Compound & System & Method & Remark & Result \\
\hline
an O vacancy near the interface of amorphous Al2O3 on monolayer WSe2 & 4.9 Å into the amorphous Al2O3 from interface 2, at a site bonded to 3 Al & HSE06+D3(BJ) & one site in one model & total spin moment in charge state +2 0.00 μB; shortest Al-Al distance across the vacancy in charge state +2 3.92 Å \\
an N vacancy near the interface of HfO2 on GaN(0001) & 1.5 Å into the GaN from interface 1, the Ga face, (0001), of GaN against HfO2, at a site bonded to 4 Ga & hybrid DFT (HSE06) & one site in one model; the defect moves or rebonds away from this site & total spin moment in charge state +1 0.00 μB; shortest Ga-Ga distance across the vacancy in charge state +1 3.23 Å \\
an adatom of Pd on free-standing monolayer 1T-PtS2 & - & hybrid DFT (HSE06) & such sites, shapes and spins missed their lab check & net spin polarization N_↑ − N_↓ in the +1 charge state 1 μB; d$_{NN}$(Pd–S), q = +1 2.38 Å; height of palladium above the surface atomic plane of the 2D layer (charge state +1) 1.70 Å; Bader charge of Pd for the defect in charge state +1 0.45 e; net spin polarization N_↑ − N_↓ in the 0 charge state 0.0 μB; d$_{NN}$(Pd–S), q = 0 2.32 Å \\
an As vacancy near the interface of Al2O3 on In0.5Ga0.5As(110) & 9.1 Å into the In0.5Ga0.5As from interface 2, the lower (110) face of In0.5Ga0.5As against Al2O3, at a site bonded to 2 Ga + 2 In & hybrid DFT (HSE06) & one site in one model & total spin moment in charge state +3 0.00 μB; closest Ga···In approach across the vacancy at charge state +3 5.06 Å \\
N_O centre near the interface of Al$_{2}$O$_{3}$-capped Al$_{0.25}$Ga$_{0.75}$N(0001) & interface 1: amorphous Al$_{2}$O$_{3}$ on the (0001) Ga-terminated face of Al$_{0.25}$Ga$_{0.75}$N, site 1.0 Å into the Al$_{2}$O$_{3}$, bonded to 2 Al + 1 Ga & hybrid DFT (HSE06) & one site in one model & total spin moment in charge state 0 1 μB; length of the shortest bond formed by the N atom, with Al, charge state 0 1.909 Å; IAO partial charge on N (charge state 0) -0.67 e; largest atomic Hirshfeld spin population, on N, charge state 0 0.78 μB \\
Ge on Si's site near the interface of pseudomorphic Si0.75Ge0.25 on Si(001) & 0.7 Å into the Si from interface 1, at a site bonded to 4 Si & hybrid DFT (HSE06) & one site in one model & total spin moment in charge state 0 0.00 μB; length of the shortest bond formed by the Ge atom, with Si, charge state 0 2.391 Å; IAO partial charge on Ge (charge state 0) -0.09 e \\
vacant Ge site near the interface between a SiO$_{2}$ layer and the underlying Si$_{0.5}$Ge$_{0.5}$(001) held at the in-plane lattice constant of Si & 6.4 Å into Si$_{0.5}$Ge$_{0.5}$ from interface 1, local environment 2 Ge + 2 Si & hybrid DFT (HSE06) & one site in one model & total spin moment in charge state -2 0.00 μB; closest Si···Ge approach across the vacancy at charge state -2 2.93 Å \\
V_O near the interfaces of a HfO$_{2}$/SiO$_{2}$ bilayer on Si(001) & 1.8 Å inside the amorphous HfO$_{2}$ layer from interface 3 (second SiO$_{2}$/HfO$_{2}$ boundary), 3 Hf neighbours bonded & hybrid DFT (HSE06) & one site in one model & total spin moment in charge state 0 0.00 μB; shortest Hf-Hf distance across the vacancy in charge state 0 3.15 Å \\
O vacancy complexed with NH near the GeO$_{2}$-Ge(001) interface & 0.4 Å into the a-GeO$_{2}$ from interface 1 & hybrid DFT (HSE06) & one site in one model & total spin moment in charge state 0 0.00 μB \\
silicon vacancy near the interface between SiO$_{2}$ and Si$_{0.75}$Ge$_{0.25}$(110) strained to the Si lattice & 0.8 Å into Si$_{0.75}$Ge$_{0.25}$ from interface 2, local environment 1 O + 3 Si & hybrid DFT (HSE06) & one site in one model & total spin moment in charge state -1 1 μB; closest O···Si approach across the vacancy at charge state -1 1.63 Å; largest atomic Hirshfeld spin population, on Si, charge state -1 0.32 μB \\
Zn-on-Si substitutional defect near the amorphous SiO$_{2}$/amorphous InGaZnO$_{4}$ heterointerface & layer: amorphous SiO$_{2}$, distance from interface 2: 2.1 Å, bonded atoms: 4 O & hybrid DFT (HSE06) & one site in one model & total spin moment in charge state 0 0.00 μB; length of the shortest bond formed by the Zn atom, with O, charge state 0 1.866 Å; IAO partial charge on Zn (charge state 0) 1.53 e \\
an O vacancy with added 2 H near the interface of amorphous ZrO2 on amorphous Al2O3 & 0.1 Å into the amorphous Al2O3 from interface 1 & hybrid DFT (HSE06) & one site in one model & total spin moment in charge state +2 0.00 μB \\
H-decorated V_N near the interface between SiO$_{2}$ and the polar Al$_{0.25}$Ga$_{0.75}$N surfaces & 1.3 Å inside Al$_{0.25}$Ga$_{0.75}$N from interface 1, where its (0001) metal face meets SiO$_{2}$ & hybrid DFT (HSE06) & one site in one model; the passivant doesn't stay bonded at the defect; the defect moves or rebonds away from this site; its depth differs with its charge & total spin moment in charge state +3 1 μB; length of the shortest bond formed by the H atom, with O, charge state +3 0.978 Å; IAO partial charge on H (charge state +3) 0.41 e; largest atomic Hirshfeld spin population, on Ga, charge state +3 0.51 μB \\
Ga vacancy near the pseudomorphic Al$_{0.25}$Ga$_{0.75}$N/GaN(0001) interface & 4.2 Å deep on the Al$_{0.25}$Ga$_{0.75}$N side of interface 1 with Ga-polar (0001) GaN, 4 N neighbours & hybrid DFT (HSE06) & one site in one model & total spin moment in charge state -3 0.00 μB; shortest N-N distance across the vacancy in charge state -3 3.53 Å \\
an N vacancy with added F near the interface of Si3N4 on Si(001) & 0.3 Å into the amorphous Si3N4 from interface 1 & hybrid DFT (HSE06) & one site in one model; the defect moves or rebonds away from this site & total spin moment in charge state +2 0.00 μB; length of the shortest bond formed by the F atom, with Si, charge state +2 1.645 Å; IAO partial charge on F (charge state +2) -0.45 e \\
H interstitial near the amorphous La$_{2}$O$_{3}$/amorphous SiO$_{2}$ interface & distance to interface 2 = 1.6 Å, in a-La$_{2}$O$_{3}$, local coordination 1 La + 1 O at q = +1, 4 La at q = -1 & hybrid DFT (HSE06) & one site in one model; the H stays a proton, with its electrons on the stack's own atoms & total spin moment in charge state 0 1 μB; length of the shortest bond formed by the H atom, with O, charge state 0 0.971 Å; IAO partial charge on H (charge state 0) 0.36 e; largest atomic Hirshfeld spin population, on La, charge state 0 0.32 μB \\
interstitial O close to the interfaces between SiO$_{2}$ and both polar basal faces of 4H-SiC (model 3) & depth 1.0 Å in the amorphous SiO$_{2}$ from interface 1 with the Si-face (0001) 4H-SiC, bonds to 2 Si when charged 0, to 2 Si when charged -2 & hybrid DFT (HSE06) & one site in one model; the defect moves or rebonds away from this site & total spin moment in charge state -2 0.00 μB; length of the shortest bond formed by the O atom, with Si, charge state -2 1.638 Å; IAO partial charge on O (charge state -2) -0.90 e \\
In_P near the interface of pseudomorphic In$_{0.5}$Ga$_{0.5}$As on InP(001) & 5.2-Å depth into InP relative to interface 1, bonded to 4 In atoms & hybrid DFT (HSE06) & one site in one model & total spin moment in charge state +2 0.00 μB; shortest bond length of the In atom, to In, charge state +2 2.723 Å; IAO partial charge on In (charge state +2) 0.12 e \\
interstitial oxygen close to the interface of o-Hf$_{0.5}$Zr$_{0.5}$O$_{2}$(100) with amorphous Al$_{2}$O$_{3}$ & 4.7 Å into the orthorhombic Hf0.5Zr0.5O2 from interface 2, bonded to 1 Hf + 2 Zr at charge 0, bonded to 2 Hf + 2 Zr at charge -2 & hybrid DFT (HSE06) & one site in one model; the defect moves or rebonds away from this site; its depth differs with its charge & total spin moment in charge state -2 0.00 μB; length of the shortest bond formed by the O atom, with Hf, charge state -2 2.135 Å; IAO partial charge on O (charge state -2) -0.80 e \\
interstitial Sn in Si-rich a-SiN:H (13 at.% H) & charge state q = 0, arithmetic mean over cells & DFT (r2SCAN) & the glass is a bond-switching model & saddle-point net spin moment for migration 0.0 μB; first-neighbor distance of Sn at the saddle point for migration 2.22 Å; elastic strain energy of the glass network at the migration transition state 6.28 eV \\
O dangling bond (backed by one Si) with added H near the interface of amorphous SiO2 on monolayer MoS2 & 0.7 Å into the a-SiO$_{2}$ from interface 2 & HSE06+D3(BJ) & one site in one model & total spin moment in charge state 0 0.00 μB \\
regular Si-Si bond with added H and F near the interface of Si4O5N2 on Si(001) & in the silicon, 1.0 Å away from interface 1 & hybrid DFT (HSE06) & one site in one model & total spin moment in charge state 0 0.00 μB \\
Ga vacancy near the interface of an Al$_{2}$SiO$_{5}$ layer on a GaN(0001) substrate & 3.5 Å into GaN from interface 1, Ga-face GaN (0001) / Al$_{2}$SiO$_{5}$, 4-fold N coordination & hybrid DFT (HSE06) & one site in one model & total spin moment in charge state +1 0.00 μB; shortest N-N distance across the vacancy in charge state +1 1.23 Å \\
Cu interstitial near the amorphous HfO$_{2}$/amorphous In$_{3}$GaZn$_{2}$O$_{8}$ interface & amorphous In$_{3}$GaZn$_{2}$O$_{8}$ side of interface 2, depth 0.5 Å, bound to 4 O and 1 Zn in the +3 charge state, 2 O and 1 Zn in the +1 state & hybrid DFT (HSE06) & one site in one model & total spin moment in charge state +1 0.00 μB; length of the shortest bond formed by the Cu atom, with O, charge state +1 1.880 Å; IAO partial charge on Cu (charge state +1) 0.71 e \\
single Cl atom on free-standing graphene with a divacancy whose 4 edge carbons are substituted by N & at the transition state for permeation & rev-vdW-DF2 on r²SCAN+rVV10 geometries & the spin state depends on the k-mesh & net spin magnetic moment μ$_{s}$ 0.91 μB \\
Sb on Si's site near the interface of SiO2 on Si(001) (model 3) & layer: amorphous SiO$_{2}$, distance from interface 2: 1.2 Å, bonded atoms: 4 O & hybrid DFT (HSE06) & one site in one model & total spin moment in charge state +1 0.00 μB; length of the shortest bond formed by the Sb atom, with O, charge state +1 1.899 Å; IAO partial charge on Sb (charge state +1) 1.61 e \\
N vacancy near the interface of Si$_{3}$N$_{4}$ on polar Al$_{0.25}$Ga$_{0.75}$N surfaces & 1.4 Å into the Al$_{0.25}$Ga$_{0.75}$N from interface 1, the metal face, (0001), of Al$_{0.25}$Ga$_{0.75}$N against Si$_{3}$N$_{4}$, site bonded to 4 Ga & hybrid DFT (HSE06) & one site in one model & total spin moment in charge state +2 1 μB; shortest Ga-Ga distance across the vacancy in charge state +2 3.37 Å; largest atomic Hirshfeld spin population, on Ga, charge state +2 0.15 μB \\
one F atom on a suspended h-BN monolayer with a V_B whose 3 rim atoms are O-substituted & at the transition state for permeation & RPBE-D3(0) on r²SCAN+rVV10 geometries & bonds of the sheet break open & net spin magnetic moment μ$_{s}$ 1 μB \\
N interstitial near the amorphous HfO$_{2}$/amorphous InGaZn$_{4}$O$_{7}$ interface & 0.6 Å into the amorphous HfO2 from interface 2, bonded to 3 O at charge +5, bonded to 1 Hf + 1 In + 1 O + 1 Zn at charge -1 & hybrid DFT (HSE06) & one site in one model; the defect moves or rebonds away from this site & total spin moment in charge state -1 0.00 μB; length of the shortest bond formed by the N atom, with O, charge state -1 1.466 Å; IAO partial charge on N (charge state -1) -0.77 e \\
S-site Ti in free-standing 1T-HfS$_{2}$ single layer & - & hybrid DFT (HSE06) & the same atoms are lower as another defect; the spin is unsure; such sites, shapes and spins missed their lab check & net spin polarization N_↑ − N_↓ in the 0 charge state 2 μB \\
Ga vacancy near the interface of SiO$_{2}$ on the polar faces of GaN & 5.9 Å into GaN from interface 1, Ga-face GaN (0001) / SiO$_{2}$, 4-fold N coordination & hybrid DFT (HSE06) & one site in one model; the defect moves or rebonds away from this site & total spin moment in charge state +2 1 μB; shortest N-N distance across the vacancy in charge state +2 1.43 Å; largest atomic Hirshfeld spin population, on N, charge state +2 0.42 μB \\
H interstitial near the amorphous HfO$_{2}$/monolayer MoS$_{2}$ interface & z = 0.5 Å into a-HfO$_{2}$ (z = 0 at interface 2), nearest bonded atoms 1 O at q = +1 and 1 S at q = -1 & HSE06+D3(BJ) & one site in one model & total spin moment in charge state -1 0.00 μB; length of the shortest bond formed by the H atom, with S, charge state -1 1.390 Å; IAO partial charge on H (charge state -1) 0.03 e \\